First-principles data

Bi2 I1 Lu1 O4 (P4/mmm, tetragonal) / r2SCAN / u_rms of I along c at 298 K 0.132 Å / I RMS displacement ⊥ c at 298 K 0.104 Å
Bi1 Rb2 Tl1 (P21/m, monoclinic) / r²SCAN+rVV10 / root-mean-square displacement of rubidium atoms along a at 298 K 0.187 Å / r.m.s. amplitude of vibration of rubidium parallel to the b axis at 298 K 0.193 Å / u_rms of Rb along c at 298 K 0.184 Å / root-mean-square displacement of thallium atoms along a at 298 K 0.173 Å / r.m.s. amplitude of vibration of thallium parallel to the b axis at 298 K 0.169 Å / u_rms of Tl along c at 298 K 0.193 Å
Ca1 O2 S1 Sn1 (P4mm, tetragonal) / r2SCAN / u_rms of Ca along c at 298 K 0.088 Å / Ca RMS displacement ⊥ c at 298 K 0.080 Å / u_rms of Sn along c at 298 K 0.071 Å / Sn RMS displacement ⊥ c at 298 K 0.063 Å / u_rms of O along c at 298 K 0.094 Å / O RMS displacement ⊥ c at 298 K 0.076 Å
MgGa2SnN4 (I-42m) / r2SCAN / u_rms of N along c at 298 K 0.068 Å / N RMS displacement ⊥ c at 298 K 0.068 Å